When Al on Y's site in cubic Y2O3 (Ia-3) (on the Y site with 6 O neighbours at a mean 2.28 Å, net spin 1 μB at charge +1 and 0 μB at charge 0) is calculated with HISS, the generalised configuration coordinate offset ΔQ between the +1 and 0 charge states is 2.69 amu^½ Å and the largest shift in atomic position between the relaxed +1 and 0 charge states is 0.16 Å.
When the reaction SiCl4 → SiCl3* + Cl* (dissociative adsorption) on bare anatase TiO2(101) (1.16 nm² cell) is calculated with HSE06-D3(BJ)//r²SCAN+rVV10, the computed band gap of the thin slab before the reaction step (surface states included) is 4.04 eV, the E_HOMO − E_vac of the slab before the reaction step is -8.58 eV, the position of the initial slab's lowest empty electronic state relative to E_vac is -4.54 eV, the computed thin-slab band gap including surface states at the transition state is 3.96 eV and the computed E_gap (thin slab, incl. surface states, products adsorbed) is 3.46 eV.
When Fᵢ–Ti_{Zr} in monoclinic ZrO₂ (P2₁/c, no. 14) (charge -2, spin 1/2, about C1 symmetry, nucleus: Ti with 7 O at 1.97 to 2.44 Å, part of the defect and with the most spin) is calculated with DD-PBE0 on HSE06 geometries (remark: transition-metal guests' couplings missed their lab check; the orbital term is left out, and may be large), the dipolar hyperfine constant T for ⁴⁷Ti (A∥ = a_iso + 2T) is 15.8 MHz.
When a wurtzite ZnO(0001) capacitor with Ti(0001) electrodes under short-circuit boundary conditions (film of 8 cation planes, hcp Ti strained in-plane to the film, one polarization domain) is calculated with r²SCAN+rVV10 (remark: not checked against measurements; an electrode reconstructed; an interface reacted; carriers spilled into the film in r2SCAN+rVV10, so barriers and fields reflect a pinned band edge, not the interface), the bulk-normalized out-of-plane polarization at the film's midplane is 102 %.
When the Ti_Mo–S_Mo defect pair in Mo (Im-3m, no. 229) (108-site supercell, pair separation 4.30 Å, lattice-site separation 4.46 Å, 2 common host neighbors) is calculated with PBEsol on rescaled r²SCAN geometries (remark: the same calculation in r2SCAN missed its lab check on indium's pairs in Cu and Ag), the pair binding energy (positive when binding is favorable) is -0.013 eV.
When an O atom (bonded to 3 In and 1 Zn; 2.92 Å from the defect) at an O vacancy holding two H (charge 0; as two H on metals; the missing O was bonded to 2 In and 2 Zn; nearest metals Zn at 2.0 Å, In at 2.1 Å, Zn at 2.5 Å, In at 2.7 Å and In at 3.4 Å) in amorphous In-Zn oxide (In:Zn = 1:1) is calculated with HSE06 on r²SCAN geometries (remark: such values missed their lab check; a learned potential made the glass; the structure isn't a minimum in HSE06), the ¹⁷O QCC (C_Q) is -2.67 MHz.
We ran rev-vdW-DF2 on the band of the rock of CH3 bonded to Si (mixed with the antisymmetric Si-C stretch of CH3 bonded to Si; the 2nd highest in wavenumber of 3 such; 2 modes per cell) at the reacting site before the step O-SiMe3* + MoO2Cl2 → O-MoO2Cl* + SiMe3Cl (earlier: SiMe3(NMe2) binds at O-H and loses NMe2 as HNMe2) on OH-terminated α-cristobalite SiO₂(101) with 4.9 single Si-OH groups per nm² (1.6 nm² per periodic cell) (remark: not checked against measurements) and found that its I_IR per cell (E ⊥ surface) is 0.3 km/mol.
When interstitial Mg in amorphous Zn₂SiO₄ (in charge state +2, E_F = (E_VBM + E_CBM)/2, averaged over the most favourable site per cell) is calculated with r²SCAN+rVV10 on r²SCAN geometries (remark: not checked against measurements; a learned potential made the glass), the heat of solution relative to bulk Mg is -4.31 eV and the solution energy relative to a free Mg atom is -6.12 eV.
We ran ωB97X-D3(BJ) on gaseous Mo(CO)5(NMe3) (name: pentacarbonyl(trimethylamine)molybdenum) and found that its distance from the Mo centre to the nearest ligand C atom is 1.973 Å, its longest Mo–C distance from the central atom to a ligand is 2.048 Å, its molybdenum–nitrogen distance is 2.383 Å, its minimum C-Mo-C angle is 88 degrees, its maximum C–Mo–C valence angle is 175 degrees and its smallest angle subtended at molybdenum by its carbon and nitrogen neighbours is 91 degrees.
When one H2 molecule in amorphous CaMgSi2O6 (at one cell's bottleneck, in a ring of 2 Ca, 1 Mg, 4 Si and 7 O atoms, centred 1.47 Å from the nearest atom of the undisturbed glass, closest contact H to O 1.75 Å, at the transition state) is calculated with r²SCAN+rVV10 (remark: a learned potential made the glass; bonds of the glass change), the net molecular charge (Bader) is -0.02 e, the molecular bond length is 0.753 Å, the max. glass-atom displacement is 0.72 Å and the E_strain (glass) is 0.51 eV.
We ran r²SCAN+rVV10 on antipolar orthorhombic (Pbca) ZrO₂ co-doped with 6.25 cat.% Mg and 6.25 cat.% Mo (relaxed lattice parameters and positions (zero stress), one Zr₂₈Mg₂Mo₂O₆₄ SQS, no configurational averaging) and found that its effective CN of O is 3.3 and its average bond distance of O to its bonded neighbors is 2.123 Å.
When the gas-phase oxidative addition of HI to IrCl(CO)₃ to form IrHClI(CO)₃ is calculated with PW6B95-D3(BJ)//ωB97X-D3(BJ) (remark: the same calculation in ωB97M-V missed its lab check on activation energies), the enthalpy of activation at 298 K (singlet pathway, from separated reactants) is 25.6 kJ/mol.
We ran BEEF-vdW on rescaled rev-vdW-DF2 geometries on the Sc_Rh substitutional defect 0.5 Å beneath the Si-terminated MnP-type RhSi(011) surface (shortest axis b, longest axis c, scandium relaxes out of the lattice site) (remark: the same calculation in rev-vdW-DF2 missed its lab check on pure metals) and found that its formation energy of substitutional Sc on the Rh site (referenced to the elemental solids) is 0.46 eV and its E_seg (vs. equivalent site 3.3 Å deep, negative when this site is preferred) is -0.41 eV.
We ran PBEsol ΔSCF on r²SCAN+rVV10 geometries on a C atom (bonded to N and 3 C; one of 2 alike) of intact adsorbed SiH2(NHtBu)2 on fluorinated monoclinic HfO₂(-111) surface (18.3 F/nm²) (adsorption density 0.76 nm⁻²) (remark: its lab check passed, but had no case like this; the surface is metastable, as it has a lower form; a bond of the surface opens) and found that its C 1s binding energy (referenced to the vacuum level of the adsorbate-free surface, calibrated to one measured line) is 291.50 eV.
We ran ωB97X-D3(BJ) on MoO(CH₃O)₃Cl + CH₃OH → MoO(CH₃O)₄ + HCl (gas-phase protonolysis) and found that its length of the reacting Mo–Cl bond in the first reactant is 2.35 Å, its Mayer bond order (MBO) of the reactive Mo–Cl bond in the first reactant is 0.90, its q(Mo) (Hirshfeld, reactant 1) is 0.95 e, its second reactant's reacting H–O bond length is 0.96 Å and its MBO(H–O) for the reacting bond in the second reactant is 0.98.
When a C DB (3 Si back-bonds) with B on the C site, Al₂O₃/4H-SiC(0001) near-interface (at a depth of 1.1 Å in 4H-SiC, measured from interface 2 between its C face (000-1) and Al₂O₃) is calculated with r2SCAN (remark: one site in one model; the same calculation in HSE06 missed its lab check), the thermodynamic transition level ε(+1/0) relative to the 4H-SiC valence band maximum is 0.06 eV, the thermodynamic transition level ε(0/-1) relative to the 4H-SiC valence band maximum is 1.40 eV and the thermodynamic transition level ε(-1/-2) relative to the 4H-SiC valence band maximum is 2.24 eV.
When GaSb (F-43m) with 6.25% of the Sb atoms replaced by O (1.1×10²¹ cm⁻³) (q = 0 dopants in a periodic supercell, undoped-host r2SCAN+rVV10 lattice parameters, 3m site symmetry, scalar-relativistic) is calculated with HSE06 on r²SCAN geometries (remark: not checked against measurements; another form is close in energy, and other methods may prefer it; its carriers are neither clearly free nor bound), the valence-band shift ΔE_v relative to the undoped crystal, aligned at the host cores is -0.193 eV, the spectral weight retained by the valence band edge is 77 % and the O contribution to the valence band maximum is 1.5 %.
We ran HSE06 on Te on O's site in wurtzite ZnO (P63mc) (net spin 0 μB at charge +4 and 1 μB at charge +3, in a metastable form at charge +3) (remark: the same atoms are lower as another defect; a lower electronic state was found; one charge is never the lowest (negative U); an unsure charge correction; such energies were too low in their lab check) and found that its E_em^vert (e⁻ capture, initial q = +4) is 0.82 eV and its vertical optical ionization energy, hole to the valence band, initial charge state +4 is 1.72 eV.
When an O atom (bonded to 2 Ga and 1 Zn; 3.72 Å from the defect) at interstitial H (charge +1; as a hydroxyl; nearest metals Zn at 2.4 Å, Zn at 2.6 Å, Zn at 2.8 Å, Ga at 2.9 Å and In at 3.0 Å) in amorphous phase of In-Ga-Zn-O with 1:1:2 cation stoichiometry is calculated with HSE06 on r²SCAN geometries (remark: such values missed their lab check; a learned potential made the glass; includes a lasting rearrangement of the glass), the ¹⁷O QCC (C_Q) is 4.84 MHz.
When gaseous Hf(NMe2)3(OSiH3) (name: tris(dimethylamido)(siloxo)hafnium) is calculated with ωB97M-V//ωB97X-D3(BJ) (remark: not checked against measurements; the ion is at best metastable), the electron affinity E(optimized neutral) − E(optimized anion) is -0.58 eV and the vertical electron detachment energy of the anion is 0.78 eV.
We ran B2GP-PLYP-D3(BJ)//ωB97X-D3(BJ) on the gas-phase ion-pair formation e⁻ + ZrF3(NMe2) → ZrF3⁻ + NMe2⁺ (rearranged) + e⁻ (remark: not checked against measurements) and found that its reaction threshold energy from thermochemistry at 0 K is 8.68 eV.
When initially bare Nb(110), after adsorbing 1.1 N per nm² (0.92 nm² cell) is calculated with r²SCAN+rVV10, the q_Nb from Bader analysis before modification, averaged over surface Nb that will bond to 1 added N is -0.06 e, the mean Bader charge of surface Nb bonded to 1 added N, after modification is 0.35 e, the avg. Nb-Nb back bond length, surface before modification, intact bonds, surface Nb with 1 added N is 2.829 Å and the mean d(Nb–Nb) of intact back bonds, post-modification, surface Nb with 1 added N is 2.886 Å.
When Vac_{Se} in zincblende ZnSe (q = +2) is calculated with r2SCAN, the average net Bader charge of 4 zinc atoms at a distance of 3.1 Å from the defect centre is 0.77 e and the average net Bader charge of 12 selenium atoms at a distance of 4.0 Å from the defect centre is -0.79 e.
When an ordered monolayer of the phosphonic acid C10H6F17O3P (R-PO(OH)2 → RPO3H* + ½ H2, R = 1H,1H,2H,2H-perfluorodecyl) on adsorbate-free Pd(111) surface is calculated with optB88-vdW on rev-vdW-DF2 geometries (remark: not checked against measurements; r2SCAN+rVV10's magnetism here may be an artefact; a small difference, which magnifies errors), the ΔE per added molecule (3.05 → 3.81 molecules/nm², ΔE < 0 favorable) is -2.2 eV.
We ran ωB97M-V/SMD//B3LYP-D4 on the aqueous oxidation of the Si-H bond of SiH-H on an edge of a ten-atom cage cut from silicon and capped with H, as on a (100) face (a cluster model of silicon) by H2O2 with HF (3 further explicit waters, etchant at 1 mol/L, its parts already together, one-step oxidation) (remark: this method missed its lab check) and found that its gas-phase electronic contribution to the activation free energy at 25 °C is 86.3 kJ/mol, its implicit solvation term in ΔG‡ (25 °C) is 2.7 kJ/mol, its zero-point energy contribution to the Gibbs free energy of activation at 25 °C is -3.9 kJ/mol, its thermal enthalpy contribution to the Gibbs free energy of activation at 25 °C is 1.0 kJ/mol and its ΔG‡ − ΔH‡ at 25 °C (entropic term, −TΔS‡) is 52.0 kJ/mol.
When an O atom (of a hydroxyl; neighbours Ga at 1.89 Å (which has 4 O), Ga at 1.90 Å (4 O); H at 1.018 Å; 1.02 Å from the defect) at interstitial H (charge +1; as a hydroxyl; nearest metals Ga at 2.3 Å, Ga at 2.5 Å, Ga at 2.6 Å, Ga at 3.0 Å and Ga at 3.2 Å) in amorphous indium gallium oxide with an atomic In:Ga ratio of 1:5 is calculated with r²SCAN with a full core hole (remark: such values missed their lab check; a learned potential made the glass), the change in oxygen K-edge X-ray absorption onset energy from that of the same atom without the defect is 2.52 eV and the change in oxygen K-edge X-ray absorption centroid energy from that of the same atom without the defect is 1.45 eV.
When the reaction Al(OiPr)2* + F* → AlF(OiPr)2(g) at the added Al atom (originally bonded to 5 F) on α-AlF₃(01-12) carrying one AlF₃ adspecies (1.92 nm² slab cell) is calculated with rev-vdW-DF2//r²SCAN+rVV10 (remark: not checked against measurements), the E_des of the etch product is 3.99 eV.
When CH₃OH* dissociation to CH₂OH* + H* on CO/Ru(0001) with 5.9 CO species/nm² (slab cell with a surface area of 1.02 nm²) is calculated with r²SCAN+rVV10//rev-vdW-DF2 (remark: not checked against measurements), the surface reaction energy ΔE, each adsorbate in its own cell is -0.17 eV.
When Cu_{Mo} in 3R-MoS₂ (R3m, no. 160) is calculated with DD-RSH-CAM (remark: less sure for a partly filled d or f shell; this method missed its lab check), the double acceptor level (-1/-2) below E_c is 0.49 eV.
We ran r2SCAN on Sn-substituted Pbca HfO₂ (antipolar orthorhombic), Sn/(all cations) = 6.25% (epitaxial constraint: polar phase (001), biaxial strain 0%, orientation of lowest energy for this phase, 1 SQS, Hf₃₀Sn₂O₆₄) (remark: not checked against measurements) and found that its energy difference from the polar Pca2_1 film, E − E_film(Pca2_1) is -11.5 meV per formula unit.
When Vac_{Zr}–Vac_{O} in HfZrO₄ (Pc, no. 7) (O site, 1 Hf + 2 Zr neighbours at a mean 2.11 Å, net moment 0 μB at charge 0 and 1 μB at charge -1) is calculated with HSE06 (remark: one charge is never the lowest (negative U); the host also self-traps holes; such energies were too low in their lab check), the vertical optical ionization energy, hole to the valence band, initial charge state 0 is 5.49 eV.
When Cᵢ in Ta (P4₂/mnm, no. 136) (lowest-energy site, C coordinated by 7 Ta, relative to C in diamond) is calculated with RPBE on rescaled r²SCAN geometries (remark: the same calculation in r2SCAN missed its lab check on heats of solution), the solution energy without ZPE correction is -0.73 eV.